Relaxed structures from a DFT study of OH adsorbed on α-cristobalite SiO2(101) with 4.9 OCH3 per nm²

They can include metastable forms and reference structures, such as a clean host or a free molecule. Learned potentials proposed many of the starting structures, and made any amorphous part.

A slab (C8H32O64Si32), relaxed in r2SCAN+rVV10 with the first 40 atoms held:
136
Lattice="12.8567 0 0 -2.0524 12.6918 0 0 0 27" pbc="T T F"
H 7.08 2.814 5
H 3.353 5.987 5
H -0.375 9.16 5
H 8.755 12.333 5
H 1.73 0.184 5.474
H 10.859 3.357 5.474
H 7.132 6.53 5.474
H 3.405 9.703 5.474
O 5.86 1.102 6.332
O 2.133 4.275 6.332
O 11.262 7.448 6.332
O 7.535 10.621 6.332
Si 6.589 2.542 6.355
Si 2.862 5.715 6.355
Si -0.866 8.888 6.355
Si 8.264 12.061 6.355
Si 2.254 0.294 6.843
O 9.267 0.518 6.773
Si 11.383 3.467 6.843
O 5.539 3.691 6.773
Si 7.656 6.64 6.843
O 1.812 6.864 6.773
Si 3.929 9.813 6.843
O 10.941 10.037 6.773
O 0 2.816 6.898
O 9.129 5.989 6.898
O 5.402 9.162 6.898
O 1.675 12.335 6.898
Si 5.232 0.017 7.345
O 2.383 1.84 7.29
Si 1.505 3.19 7.345
O 11.512 5.013 7.29
Si 10.634 6.363 7.345
O 7.785 8.186 7.29
Si 6.907 9.536 7.345
O 4.058 11.358 7.29
O 7.806 2.577 7.414
O 4.078 5.75 7.414
O 0.351 8.923 7.414
O 9.48 12.096 7.414
Si 9.104 1.718 7.844
Si 5.377 4.891 7.844
Si 1.649 8.064 7.844
Si 10.779 11.237 7.844
O 10.407 2.674 7.865
O 6.679 5.847 7.865
O 2.952 9.02 7.865
O -0.775 12.193 7.865
O 5.259 0.652 8.831
O 1.532 3.827 8.831
O 10.661 7 8.831
O 6.935 10.172 8.831
O 8.909 1.115 9.327
O 5.181 4.289 9.328
O 1.454 7.46 9.326
O 10.584 10.634 9.327
Si 4.69 0.405 10.32
O 0.189 2.159 10.319
Si 0.963 3.578 10.319
O 9.318 5.332 10.318
Si 10.091 6.751 10.319
O 5.589 8.505 10.318
Si 6.364 9.924 10.319
O 1.862 11.679 10.321
O 3.67 1.586 10.725
O -0.058 4.758 10.725
O 9.071 7.931 10.725
O 5.344 11.105 10.724
Si 9.517 1.291 10.814
Si 5.79 4.465 10.814
Si 2.063 7.636 10.813
Si -1.664 10.81 10.814
O 10.983 0.623 10.917
O 7.255 3.796 10.917
O 3.528 6.967 10.916
O -0.199 10.142 10.918
O 9.664 2.853 11.202
O 5.937 6.026 11.203
O 2.211 9.198 11.2
O -1.517 12.372 11.202
Si 12.5 1.021 11.322
Si 8.771 4.195 11.321
Si 5.044 7.367 11.321
Si 1.318 10.539 11.323
O 5.901 0.442 11.388
O 2.175 3.616 11.387
O 11.303 6.788 11.387
O 7.575 9.961 11.387
O 8.52 0.548 11.844
Si 3.479 2.771 11.815
O 4.793 3.722 11.845
Si -0.248 5.944 11.814
O 1.065 6.895 11.844
Si 8.881 9.117 11.814
O 10.194 10.068 11.844
Si 5.155 12.289 11.814
O -0.25 1.609 12.828
O 8.878 4.783 12.827
O 5.149 7.957 12.826
O 1.425 11.119 12.832
O 3.202 2.222 13.308
O -0.525 5.395 13.308
O 8.605 8.568 13.309
O 4.879 11.739 13.308
H 4.369 0.551 13.726
H 0.65 3.728 13.721
H 9.78 6.902 13.725
H 6.059 10.076 13.724
H 0.953 0.275 13.871
H 10.079 3.455 13.879
H 6.354 6.633 13.879
H 2.702 9.853 13.871
C 0.001 0.802 13.973
C 9.122 3.974 13.972
C 5.395 7.148 13.972
C 1.713 10.307 13.966
H 12.055 0.073 14.125
C 4.19 1.561 14.097
H 5.132 2.117 14.091
H 8.323 3.239 14.113
C 0.464 4.735 14.097
H 1.402 5.297 14.098
H 4.598 6.411 14.112
C 9.596 7.911 14.097
H 10.535 8.471 14.093
H 0.963 9.521 14.089
C 5.87 11.084 14.098
H 6.807 11.648 14.096
H 0.05 1.462 14.839
H 9.156 4.632 14.84
H 5.426 7.807 14.84
H 1.699 10.952 14.845
H 3.814 1.511 15.119
H 0.084 4.677 15.118
H 9.219 7.857 15.119
H 5.492 11.028 15.119
